First-principles data

## h-BN in P63/mmc, C on N's site next to C on N's site, at the measured lattice, charge +1, spin 1/2, about C2v symmetry, nucleus: B with 3 N at 1.43 to 1.46 Å, 2.92 Å from the atom with the most spin, mean of 2 alike
DD-PBE0 on HSE06 geometries results
isotropic ¹¹B hyperfine coupling a: -3.22 MHz
axial ¹¹B hyperfine coupling b (A∥ = a + 2b): -0.66 MHz
quadrupole coupling eQVzz/h of ¹¹B: 3.80 MHz
net spin on the atom (in its Voronoi cell): 0.009 electrons

## wurtzite GaN in P63mc, No. 186, B–Cd defect pair (B_{Ga}–Cd_{Ga}), charge 0, spin 1/2, about C1 symmetry, nucleus: B with 4 N at 1.61 to 1.67 Å, part of the defect, 1.61 Å from the atom with the most spin
HSE06 results
remark: in a test radical the isotropic part was over 25% off the all-electron value
isotropic ¹¹B hyperfine coupling a: -20.0 MHz
axial ¹¹B hyperfine coupling b (A∥ = a + 2b): 2.05 MHz

## 4H-SiC in P63mc, B on Si's site next to interstitial F, 4H polytype, charge -1, spin 1/2, on the quasi-cubic site of Si, about C1 symmetry, nucleus: B with 1 F at 1.39 Å and 3 C at 1.71 to 1.72 Å, part of the defect, 3.22 Å from the atom with the most spin
PBEsol on HSE06 geometries results
remark: this charge is never the stable one
isotropic ¹¹B hyperfine coupling a: 1.81 MHz
axial ¹¹B hyperfine coupling b (A∥ = a + 2b): 2.62 MHz
quadrupole coupling eQVzz/h of ¹¹B: 1.31 MHz
net spin on the atom (in its Voronoi cell): 0.015 electrons